We ran r²SCAN+rVV10 on Be3CdPo4 in I-42m and found that its E_f is -0.13 eV atom⁻¹.
When Bi3Ge5O12(BO3)(TeO3) in P1 is calculated with r²SCANh, the E_f is -1.65 eV atom⁻¹.